Computed values

ωB97M-V//ωB97X-D3(BJ) predicts that the gas-phase dissociation GaMe2Et⁺ → GaMeEt⁺ + CH3 (remark: not checked against measurements) has an E_diss at 0 K of 0.94 eV.

HSE06 gives P at an interstitial site (Pᵢ) in 2H-tungsten(IV) selenide in #194 (remark: a lower state may be missing; this method missed its lab check on levels) an E_ZPL (electron capture, initial charge 0) of 1.14 eV, a relaxation energy E_rel (electron capture, initial charge 0) of 0.08 eV, an average phonon energy for electron capture in charge state 0 of 31 meV, a classical barrier for nonradiative electron capture in the 0 charge state of 3.55 eV, a PL band maximum ħω_max for radiative capture of a CBM electron in charge state 0 of 1.06 eV and a 300 K emission peak width (FWHM) for capture of a CBM electron by the 0 charge state of 0.16 eV.

r²SCAN+rVV10 gives W(110) + 21.2 F/nm² (adsorbed on the bare surface) (cell area 0.85 nm²) (remark: a rebuilt layer, which a real surface needn't reach) an initial mean Bader charge on lifted surface W with 6 bonds to added F of -0.07 e and a mean q_Bader(W) after modification, lifted surface W bonded to 6 added F atoms of 3.42 e.

ωB97X-D3(BJ) gives the WF₆ + AlCl₃ → WClF₅ + AlCl₂F TS (ligand exchange, gas phase) (step 2 of 2 on the singlet surface) a magnitude of the imaginary vibrational frequency of 110 1/cm, a F–Al distance for the extra bond between the two reactants of 2.10 Å, a Mayer bond order of the additional F–Al bond between the two reactants of 0.31 and a sum of Hirshfeld atomic charges Σq over the fragment from reactant 1 of 0.01 e.

HSE06 predicts that the C interstitial near the SiO₂/4H-SiC(11̄00) interface (0.1 Å into the amorphous SiO2 from interface 1, bonded to 1 C + 1 O + 1 Si at charge +2, bonded to 1 C + 3 Si at charge -2, Fermi level at the VBM of 4H-SiC, against graphite) (remark: one site in one model; not checked against measurements) has an E_f (q = +2) of 1.57 eV, an E_f (q = +1) of 2.59 eV, an E_f (q = -1) of 6.31 eV and an E_f (q = -2) of 9.74 eV.

a collision-limit estimate on ωB97M-V//PBE0-D3(BJ) predicts that the gas-phase reaction TiCl3Br → TiCl3 + Br (remark: not checked against measurements; unsure, as CCSD(T) disagrees) has a common logarithm of an upper bound on the high-pressure-limit rate constant in s⁻¹ at 200 °C of -13.4, a common logarithm of an upper bound on the high-pressure-limit rate constant in s⁻¹ at 300 °C of -8.2 and a common logarithm of an upper bound on the high-pressure-limit rate constant in s⁻¹ at 400 °C of -4.5.

r²SCAN ΔSCF on r²SCAN+rVV10 geometries predicts that a surface Ni atom (bonded to 5 Si; 0.1 Å below the surface's top heavy atom; one of 4 alike) of pristine NiSi(010) in the Pnma setting with b as the smallest lattice parameter (remark: its lab check passed, but had no case like this; the thin slab distorts; the surface is metastable, as it has a lower form) has a Ni 2p3/2 CLS relative to the substrate component of -0.92 eV, a ΔBE_initial(Ni 2p3/2) vs. substrate peak of -0.83 eV and a final-state component of the Ni 2p3/2 CLS (referenced to the substrate line) of -0.09 eV.

HSE06 predicts that Ni at an interstitial site (Niᵢ) in hafnium(IV) oxide in #29 (remark: a lower state may be missing; this method missed its lab check) has a lowest charge state that is stable of -2 e.

r2SCAN predicts that Mo on Ga's site in wurtzite GaN in P63mc (net spin 0 μB at charge +3 and 1 μB at charge +2) (remark: such energies were too low in their lab check) has a vertical emission energy for radiative electron capture at charge state +3 of 1.34 eV and a vertical excitation energy from the VBM to the defect level, initial charge state +3 of 1.03 eV.

r2SCAN gives an O atom (neighbours Ga at 1.79 Å (which has 4 O), Zn at 1.92 Å (3 O), Zn at 1.93 Å (4 O); 2.71 Å from the defect) at an O vacancy (charge 0; the missing O was bonded to 1 Ga and 2 Zn; nearest metals Ga at 1.6 Å, Zn at 1.6 Å, Zn at 1.7 Å, Zn at 3.2 Å and Ga at 3.3 Å) in amorphous ternary oxide containing gallium and zinc in a mole ratio of 1 to 5 (remark: such values missed their lab check; a learned potential made the glass) a ¹⁷O quadrupole coupling constant (C_Q) of 3.89 MHz and a quadrupole asymmetry parameter η of 0.67.

a collision-limit estimate on ωB97M-V//PBE0-D3(BJ) gives the gas-phase reaction ZnMe(OSiH3) → Zn(OSiH3) + Me (remark: not checked against measurements) a common logarithm of an upper bound on the high-pressure-limit rate constant in s⁻¹ at 200 °C of -18.2, a common logarithm of an upper bound on the high-pressure-limit rate constant in s⁻¹ at 300 °C of -11.9 and a common logarithm of an upper bound on the high-pressure-limit rate constant in s⁻¹ at 400 °C of -7.5.

r²SCAN+rVV10 predicts that the reaction H(g) + H* → H2(g) (abstraction by a radical) at a surface Ge atom next to Si on hydrogen-terminated Si(001)-2×1 surface (surface supercell of 2.36 nm²) (remark: not checked against measurements) has a reaction energy with both reactants and products at infinite separation of -1.45 eV, an energy of the adsorbed products relative to the separated reactants, before desorption of -1.47 eV and an E_des (product) of 0.02 eV.

optB88-vdW//rev-vdW-DF2 predicts that *H₂O → *OH + *H on Mo(110) predosed with oxygen to 15.2 atoms nm⁻² (A = 1.12 nm²) (remark: not checked against measurements; the surface itself rearranges) has a ΔE_rxn (species adsorbed separately) of 0.91 eV.

RPBE//PBE0-D3(BJ) predicts that the gas-phase reaction Cu(iPr-amd) → Cu(CH3) + CH3CH(CH3)NC(CH3)NCHCH3 (iPr-amd: N,N'-diisopropylacetamidinate) (remark: the same calculation in ωB97M-V missed its lab check on main-group barriers) has a one-step enthalpy of activation, 298 K of 73.3 kJ/mol.

ωB97M-V/SMD//B3LYP-D4 with no outer waters predicts that [TiO(C₇H₃NO₄)(H₂O)₃] in aqueous solution (pentagonal bipyramidal, singlet, ligand bound by 2 carboxyl O and 1 ring N; ligand, in any protonation state: dipicolinate) has a HOMO energy of -10.198 eV, a LUMO energy (may be a diffuse state) of -0.113 eV, a gas-to-solution transfer energy (continuum solvent model) of -201.7 kJ/mol and a dipole moment of 11.33 D.

r²SCAN with semicore states gives an O atom (bonded to 1 In and 2 Ga at 1.82 to 2.19 Å) in amorphous oxide with a metal composition of In:Ga:Zn = 2:1:1 (pristine structure from quench run 4) (remark: such values missed their lab check; a learned potential made the glass) a ¹⁷O quadrupole coupling constant (C_Q) of 4.18 MHz.

r2SCAN gives Ga interstitial in hydrogenated amorphous silicon nitride (a-SiN:H, 20 at.% H) (charge state +1, ground-state site in each structural model, averaged over models) (remark: this method missed its lab check; the glass is a bond-switching model; the guest binds to a flaw of the glass in some cells) a shortest Ga–X distance (X = any atom) of 1.73 Å.

HISS predicts that an N dangling bond (backed by two Si) near the interface of Si4O5N2 on Si(001) (4.6 Å into the amorphous Si4O5N2 from interface 2, total charge 0, reaction: N-H + H′2 → N-H′ + HH′) (remark: one path at one site in one model; not checked against measurements) has a reverse energy barrier of 3.38 eV.

ωB97M-V without VV10//ωB97X-D3(BJ) predicts that gaseous CH2NH2 (name: aminomethyl radical) (remark: not checked against measurements) has a mean electronic polarisability at zero frequency of 4.04 Å3.

r²SCAN+rVV10 gives TiO₂ (α-PbO₂ prototype, 8 f.u.) with 1 Dy-for-Ti and 1 Ta-for-Ti substitutions (lowest in energy of the arrangements tried, cell shape and volume relaxed) (remark: this method missed its lab check; the α-PbO2-type cell is partly reconstructed; these methods wrongly put other TiO2 phases below rutile; the α-PbO2-type cell's phonons weren't tested) an energy relative to rutile of -98.0 meV per formula unit.

B2GP-PLYP-D3(BJ)//ωB97X-D3(BJ) predicts that the electron-induced dipolar dissociation of gaseous RuH(CO) into H⁻ and Ru(CO)⁺ (remark: not checked against measurements) has a thermochemical onset at 0 K of 9.91 eV.

LAK on r²SCAN geometries predicts that an In atom (neighbours O at 2.03, 2.08, 2.09, 2.25 and 2.49 Å; nearest metal Ga at 3.23 Å; 4.23 Å from the defect) at an O vacancy (charge +1; the missing O was bonded to 1 In, 2 Ga and 1 Zn; nearest metals Ga at 1.8 Å, Zn at 2.1 Å, In at 2.3 Å, Ga at 2.3 Å and Ga at 3.4 Å) in InGaZnO₄ (amorphous) (remark: not checked against measurements; a learned potential made the glass; it may ionize in a larger cell; the isotropic part lacks core polarization; this form is never the stable one in HSE06) has an isotropic hyperfine parameter a for In-115 of 221 MHz, a weakest principal hyperfine coupling to the indium-115 nucleus of 217 MHz, a second-strongest principal hyperfine coupling to the indium-115 nucleus of 218 MHz and a principal ¹¹⁵In hyperfine coupling constant of greatest magnitude of 229 MHz.

r²SCAN+rVV10//rev-vdW-DF2 predicts that adsorbed SiI₃N(C(CH₃)(NCH(CH₃)₂))(CH(CH₃)₂) on CoSi(100) (Co/Si termination) (remark: the same calculation in rev-vdW-DF2 missed its lab check on binding energies; an adsorbate has partly split; a lower, chelated state may have been missed; the slab's lower magnetic state isn't used) has a harmonic Gibbs free energy of adsorption at 10 Pa and 200 °C of -1.27 eV, a harmonic Gibbs free energy of adsorption at 10 Pa and 300 °C of -0.96 eV and a harmonic Gibbs free energy of adsorption at 10 Pa and 400 °C of -0.66 eV.

r2SCAN gives the (314̄3) twin boundary of HCP Ru (remark: this method missed its lab check) a GB energy of 2.057 J/m^2 and an interface excess volume per area of 0.28 Å.